| compound | method | remark | E$_{sheet}$ + E$_{free}$ atom − E$_{sheet}$+atom at the most stable site [eV] | transition-state energy for penetration relative to the free atom [eV] | E$_{f}$ at the lowest-energy site (μ_Ta = bulk Ta) [eV] | ΔE$_{TS}$ for passing through the sheet (ref. bulk Ta) [eV] | ΔE$_{min}$ (ref. adatom on pristine sheet) [eV] | energy relative to an adatom on the pristine sheet at the transition state for passing through [eV] |
|---|---|---|---|---|---|---|---|---|
| one Ta atom on free-standing monolayer 1H-MoTe2 with one Mo vacancy | r2SCAN+rVV10 | this method missed its lab check | 12.31 | -4.84 | -4.00 | 3.47 | -9.86 | -2.39 |